Q: What does GW (G₀W₀@r2SCAN) give for RuGa2 in Fddd, No. 70?
A: The calculated lowest direct bandgap is 1.464 eV.

Q: What does r2SCAN0 give for ordered Cd0.75Zn0.25S0.75Te0.25 in P3m1, No. 156 (at 2 GPa)?
A: The calculated lowest direct bandgap is 1.592 eV.

Q: What does GW (G₀W₀@HSE06) give for KTlO in C2/m, No. 12?
A: The calculated lowest direct bandgap is 2.978 eV.

Q: What does HSE06 give for Ca2CdAsSb in Cmc21, No. 36?
A: The calculated lowest direct bandgap is 1.340 eV.

Task: estimate the PBE0@PBE result for beta-BeO ((001) in-plane biaxial strain of +1%, no out-of-plane cell relaxation).
Answer: calculated lowest direct bandgap 9.636 eV
When unstrained BeO (wurtzite, P63mc) is measured, the band gap is 10.63 eV (77 K, direct).

Task: estimate the rVV10 result for C4H2N10O7 in Pc, No. 7.
Answer: calculated lowest direct bandgap 2.139 eV

Q: What does HSE06 give for ordered Rb1.5Li0.5AgBi in Pm, No. 6?
A: The calculated lowest direct bandgap is 1.376 eV.

Task: estimate the DD-RSH-CAM result for Na5NpO6 in C2/m, No. 12 (ε_biax = +0.75% in the (100) plane).
Answer: calculated lowest direct bandgap 5.639 eV

Q: What does HSE06 give for MgB2GeO6 in R-3, No. 148 (shear strain of +3% between the [1-100] and [0001] directions)?
A: The calculated lowest direct bandgap is 6.793 eV, the hole effective mass (harmonic mean over directions) is 1.470 m0, the elastic strain energy is 1.768 meV/atom and the shear component of the stress tensor is 2.181 GPa.

Task: estimate the GW (G₀W₀@r2SCAN) result for MgCd2Zn3Te6 in Cm (-2.25% biaxial strain in the (010) plane).
Answer: calculated lowest direct bandgap 2.061 eV

Q: What does rMS-RPBEl give for CsTlSe in P4/nmm?
A: The calculated lowest direct bandgap is 1.363 eV.

Task: estimate the HISS result for C8H6N2O2S4 in P-1 (at 1.5 GPa).
Answer: calculated lowest direct bandgap 2.010 eV and hole effective mass (harmonic mean over directions) 0.616 m0

Task: estimate the DD-r2SCANH result for CH4N2Se in P21212, No. 18 (at 1 GPa).
Answer: calculated lowest direct bandgap 5.380 eV

Q: What does HSE06 give for PbTiTeO6 in P-6c2, No. 188?
A: The calculated lowest direct bandgap is 2.878 eV.

Task: estimate the r2SCAN50 result for In2GaSe2S in P3m1, No. 156 (at 1.5 GPa).
Answer: calculated lowest direct bandgap 3.520 eV

Q: What does HSE06+D3(BJ) give for Hf2Ti2SnS10 in C2/m, No. 12 (at 6 GPa)?
A: The calculated lowest direct bandgap is 0.956 eV.